Computed values

Q: What does r2SCAN+rVV10 give for amorphous GeSb2Te4 (remark: a learned potential made the glass)?
A: The harmonic lattice specific heat CV at 500 K is 0.209 J/g·K and the harmonic lattice specific heat CV at 600 K is 0.210 J/g·K.

Q: What does r2SCAN+rVV10 give for glassy Hf0.61Nb0.34Si0.05O2.17 (remark: a learned potential made the glass)?
A: The harmonic lattice specific heat CV at 100 K is 0.139 J/g·K, the harmonic lattice specific heat CV at 150 K is 0.207 J/g·K, the harmonic lattice specific heat CV at 200 K is 0.261 J/g·K, the harmonic lattice specific heat CV at 250 K is 0.302 J/g·K, the harmonic lattice specific heat CV at 300 K is 0.332 J/g·K and the harmonic lattice specific heat CV at 400 K is 0.372 J/g·K.

Task: estimate the r2SCAN+rVV10 result for glassy silicon oxynitride (SiO0.687N0.875) (remark: a learned potential made the glass).
Answer: harmonic lattice specific heat CV at 100 K 0.188 J/g·K, harmonic lattice specific heat CV at 150 K 0.340 J/g·K, harmonic lattice specific heat CV at 200 K 0.478 J/g·K, harmonic lattice specific heat CV at 250 K 0.599 J/g·K, harmonic lattice specific heat CV at 300 K 0.702 J/g·K and harmonic lattice specific heat CV at 400 K 0.857 J/g·K

Q: What does r2SCAN+rVV10 give for glassy Ga0.4In0.31Hf0.29O1.65 (remark: a learned potential made the glass)?
A: The harmonic lattice specific heat CV at 500 K is 0.417 J/g·K and the harmonic lattice specific heat CV at 600 K is 0.430 J/g·K.

Q: What does r2SCAN+rVV10 give for glassy In0.79W0.13Si0.08O1.73 (remark: a learned potential made the glass)?
A: The harmonic lattice specific heat CV at 500 K is 0.420 J/g·K and the harmonic lattice specific heat CV at 600 K is 0.434 J/g·K.

Task: estimate the r2SCAN+rVV10 result for glassy Si0.36Se0.36Ge0.28 (remark: a learned potential made the glass).
Answer: harmonic lattice specific heat CV at 100 K 0.228 J/g·K, harmonic lattice specific heat CV at 150 K 0.295 J/g·K, harmonic lattice specific heat CV at 200 K 0.336 J/g·K, harmonic lattice specific heat CV at 250 K 0.361 J/g·K, harmonic lattice specific heat CV at 300 K 0.378 J/g·K and harmonic lattice specific heat CV at 400 K 0.396 J/g·K

Task: estimate the r2SCAN+rVV10 result for glassy Hf0.49Si0.26La0.25O1.88 (remark: a learned potential made the glass).
Answer: harmonic lattice specific heat CV at 100 K 0.143 J/g·K, harmonic lattice specific heat CV at 150 K 0.209 J/g·K, harmonic lattice specific heat CV at 200 K 0.260 J/g·K, harmonic lattice specific heat CV at 250 K 0.299 J/g·K, harmonic lattice specific heat CV at 300 K 0.328 J/g·K and harmonic lattice specific heat CV at 400 K 0.368 J/g·K

Task: estimate the r2SCAN+rVV10 result for glassy Se0.62Ge0.38 (remark: a learned potential made the glass).
Answer: harmonic lattice specific heat CV at 100 K 0.221 J/g·K, harmonic lattice specific heat CV at 150 K 0.266 J/g·K, harmonic lattice specific heat CV at 200 K 0.289 J/g·K, harmonic lattice specific heat CV at 250 K 0.301 J/g·K, harmonic lattice specific heat CV at 300 K 0.308 J/g·K and harmonic lattice specific heat CV at 400 K 0.315 J/g·K